DFT results

LaMnNP (#129), (001) plane strained biaxially by +3% by HSE06 => density of states within about 0.2 eV of the Fermi energy 0.149 states/eV per atom, spin polarization P close to the Fermi level -6.88 %, largest local magnetic moment (spin contribution) 1.953 Bohr magnetons
Y4AuCd (P4/mmm) by GGA-PBEsol => cell volume per atom 26.3 Å³ per atom
ordered CdS0.5Se0.25Te0.25 (#115) by GGA-PBEsol => bulk modulus B 54 GPa
ordered In0.5Al0.5Cl3 (#5) by vdW-DF2 => cell volume per atom 26.0 Å³ per atom
NaInAs (#2) by GGA-PBEsol => cell volume per atom 24.7 Å³ per atom
Cr4NiGaC2 (P-6m2), +1.5% uniaxial strain along [11-20] by r²SCAN+rVV10 => reflectivity at 589 nm 60.46 %, 589 nm refractive index 3.249, Im(ñ) at 589 nm 3.849, 193 nm refractive index 1.809, Im(ñ) at 193 nm 2.929
AlSiO3 (P-31m), -1% uniaxial strain along [1-100] by HSE06 => a 4.676 Å, c-axis lattice parameter 5.602 Å, density 3.207 g/cm^3, mean NN distance 1.701 Å, shortest bond length from Si to its first coordination sphere 1.656 Å, largest Si–ligand distance in the first coordination shell 1.659 Å
ScTiNi2 (P4/mmm) by OFR2 => density of states within about 0.2 eV of the Fermi energy 0.943 states/eV per atom, average Fermi velocity 3.388 10⁵ m/s
SrVCoP2 (#119) by MACE-MPA-0 (machine-learned potential) => G_VRH 31.43 GPa, polycrystalline Young's modulus (Hill) 81.98 GPa, elastic tensor component C11 127.9 GPa, elastic tensor component C12 46.44 GPa, elastic tensor component C13 50.27 GPa, elastic tensor component C33 86.85 GPa
CrSCl (#59), (001) plane strained biaxially by +1% by r²SCAN+rVV10 => total magnetic moment per atom 1.00 μB/atom
NbNi (#51), -1.2% uniaxial strain parallel to [001] by GGA-PBEsol => cell volume per atom 13.7 Å³ per atom
PdCuSn6 (R-3) by HSE06 => cell volume per atom 23.9 Å³ per atom